DFT results

Calculations on K2Na2Nb2O13Sm4 (C2/c) with r2SCAN yield a field gradient Vzz (K) of 1.26 ×10²¹ V/m², a field gradient's asymmetry (K) of 0.78, a quadrupole coupling size (K) of 1.84 MHz, a highest NQR line (K) of 1.01 MHz, a field gradient Vzz (Na) of 0.69 ×10²¹ V/m² and a field gradient's asymmetry (Na) of 0.15.